Task: estimate the LAK on r²SCAN geometries result for a Ga atom (bonded to 5 O; 3.33 Å from the defect) at an O vacancy holding one H (charge +1; as H on metal; the missing O was bonded to 1 In and 2 Ga; nearest metals In at 1.6 Å, Ga at 1.9 Å, Ga at 3.2 Å, In at 3.2 Å and Ga at 3.3 Å) in amorphous indium-gallium oxide (2:1 In:Ga) (remark: such values missed their lab check; a learned potential made the glass; includes a lasting rearrangement of the glass).
Answer: NQCC C_Q for Ga-71 -17.5 MHz

Task: estimate the HSE06 on r²SCAN geometries result for an O atom (neighbours Ga at 1.88 Å (which has 4 O), Ga at 1.93 Å (4 O), In at 2.31 Å (6 O); 2.22 Å from the defect) at an O vacancy (charge +2; the missing O was bonded to 1 Ga and 2 Zn; nearest metals Ga at 2.2 Å, Zn at 2.4 Å, Zn at 2.6 Å, Ga at 3.2 Å and Ga at 3.5 Å) in a-InGaZnO (In:Ga:Zn = 1:4:1) (remark: such values missed their lab check; a learned potential made the glass; includes a lasting rearrangement of the glass).
Answer: ¹⁷O NMR quadrupolar coupling parameter C_Q -5.37 MHz and EFG tensor asymmetry 0.83

Q: What does rev-vdW-DF2 give for the band of the antisymmetric Zn-O stretch of O bonded to Al and two Zn (mixed with the skeletal bend at Al bonded to two Cl and two O; one mode per cell) at the reacting site before the step O-AlCl2* + H2O → O-AlCl(OH)* + HCl (earlier: AlCl3 monomer binds at O-H and loses Cl as HCl) on OH-terminated amorphous InGaZnO4 (6.9 OH nm⁻²) (1.2 nm² cell) (remark: such values missed their lab check in r2SCAN+rVV10; one small patch, and a learned potential made the glass)?
A: The harmonic vibrational wavenumber ν̃ is 460 cm⁻¹.

Task: estimate the r²SCAN on r²SCAN+rVV10 geometries result for a C atom (in a molecule with no bond to the surface; bonded to 2 H, C and Ru) of intact adsorbed RuCpEt(CO)2 on α-cristobalite SiO2(101) with 4.9 Q³ silanols/nm² (coverage 0.61 per nm²).
Answer: Bader effective charge of carbon in the ground state -0.13 e, Bader charge of C with the core hole (hole charge included) -1.09 e and core-hole-induced increase in the adsorbate's Bader electron count (overestimates CT) 0.05

Task: estimate the HSE06 ΔSCF on r²SCAN+rVV10 geometries result for a surface O atom (bonded to 2 In, and to Hf of the adsorbate; 0.4 Å below the adsorbate-free surface's top heavy atom) beside reacted Hf(NMe2)4 (turned into C8H25HfN4 (with H from the slab, on In and O)) on hydroxylated bixbyite In2O3(111) surface with 3.4 bridging OH groups per nm² (coverage 0.56 per nm²) (remark: its lab check passed, but had no case like this; other products may be lower).
Answer: O 1s core ionization energy (relative to the vacuum level of the surface with no adsorbate, calibrated using one experimental peak) 533.74 eV and O 1s binding energy shift relative to the substrate peak -0.08 eV

Q: What does unimolecular rate theory on CCSD(T)//PBE0-D3(BJ) give for gaseous PtO (10 Pa in 100 Pa of N2) (remark: the same calculation in ωB97M-V missed its lab check on main-group rates; a large T1 diagnostic; the program warned about an electronic state; spin-orbit coupling is treated only roughly; a ground state's spin is unsure)?
A: The lg(k_upper / s⁻¹) at 100 °C, one-step unimolecular decomposition, sum over channels is -43.6, the lg(k_upper / s⁻¹) at 200 °C, one-step unimolecular decomposition, sum over channels is -33.0, the lg(k_upper / s⁻¹) at 300 °C, one-step unimolecular decomposition, sum over channels is -26.1 and the lg(k_upper / s⁻¹) at 400 °C, one-step unimolecular decomposition, sum over channels is -21.2.

Task: estimate the LC-ωPBE-D3(BJ)/SMD//B3LYP-D4 result for Sc–N bond scission in Sc(OH)2(H2O)-NHSc(OH)2(H2O), a molecular model of ScN, via acidic hydrolysis with H3O⁺ in water (3 further explicit waters, etchant at 1 mol/L, hydrolysis) (remark: this method missed its lab check; the metal has fewer neighbors than in many solids, so may react far more easily than its film; the metal may hold too few waters; ωB97M-V's barriers on metals are below measured ones; forms with a further bridge, which can be much lower, were left out).
Answer: overall free-energy barrier ΔG‡ (25 °C, largest climb from the reactants or any earlier minimum) 53.7 kJ/mol and log10 of the Eyring rate constant per bond (s⁻¹) at 25 °C and 1 M etchant 3.4

Task: estimate the binary-encounter-Bethe (BEB) theory on G0W0 levels//ωB97X-D3(BJ) result for gaseous Ir(Me-amd)(C2H4) (name: (N,N'-dimethylacetamidinato)(ethylene)iridium) (remark: not checked against measurements).
Answer: peak total electron-impact ionisation cross-section 31.9 Å² and E(σ_max) for electron-impact ionization 69 eV

Q: What does r²SCAN give for Se_Si-Ni_i in Si (in its lowest form at each charge)?
A: The defect relaxation volume for q = 0 is 6.9 Å^3, the biaxial strain coefficient of the defect formation energy ((001) plane, tensile positive), lowest value over all orientations, charge state 0 is -86 meV/%, the (dE_f/dε_∥)_max over orientations, (001) biaxial strain, tension positive, q = 0 is 14 meV/%, the strain derivative of the defect formation energy for uniaxial stress along [110] (tensile strain positive), charge state 0, minimum over defect orientations is -45 meV/% and the dE_f/dε for uniaxial stress ∥ [110] (ε > 0 in tension, q = 0, max. over orientations) is 10 meV/%.

Task: estimate the rev-vdW-DF2//r²SCAN+rVV10 result for the reaction 1/2 O2(g) → O(surface) on CoSi2(111) (Si/Co/Si trilayer termination) + 3.6 O/nm² (adsorbed on the bare surface) (1.10 nm² cell) (remark: not checked against measurements; a rebuilt layer, which a real surface needn't reach).
Answer: ΔEr averaged over coverage from 0 to this value -3.49 eV and mean reaction energy between 0.9 nm⁻² and this coverage -3.79 eV

Q: What does r²SCAN give for Ti2AlN (P63/mmc) (MAX-phase structure, in tension along [10-10], other stresses relaxed)?
A: The d(Ti–N) of the most stretched bond at tensile strain ε = 12.5% is 2.257 angstrom, the d(Ti–N) of the most stretched bond at tensile strain ε = 15% is 2.310 angstrom, the d(Ti–N) of the most stretched bond at tensile strain ε = 17.5% is 2.368 angstrom, the d(Ti–N) of the most stretched bond at tensile strain ε = 20% is 2.428 angstrom, the d(Ti–N) of the most stretched bond at tensile strain ε = 22.5% is 2.486 angstrom and the d(Ti–N) of the most stretched bond at tensile strain ε = 25% is 2.546 angstrom.

Task: estimate the ωB97M-V/SMD//B3LYP-D4 with no outer waters result for the aqueous conversion of [Cd(C4H4O6)(H2O)5] (capped trigonal prismatic, singlet, ligand bound by 1 alcohol OH and 1 carboxyl O, protonated at alcohol O and coordinated alcohol O) to [Cd(C4H4O6)(H2O)4] (octahedral, singlet, ligand bound by 2 carboxyl O, protonated at alcohol O ×2) (balanced by liquid water; ligand, in any protonation state: L-tartrate) (remark: not checked against measurements).
Answer: ΔG°(25 °C) -11.5 kJ/mol